Cd5S2Se3 (space group C2/m), +2.25% shear strain between [100] and [010] / PBE+D3 / density of states within about 0.2 eV of the Fermi energy: 0.102 states/eV per atom
IrCo3GeSi3 (space group R3), at 1.5 GPa / PBEsol / lowest optical-branch frequency at the BZ center (negative for an imaginary mode): 141.3 1/cm